Computed values

At the r2SCAN+U level, the (10-2) surface of NdNiB5O10 (space group P21/c) (ending in O over Nd, from the bulk band edges) (remark: 4f levels left out) shows a CBM depth below vacuum of 2.12 eV.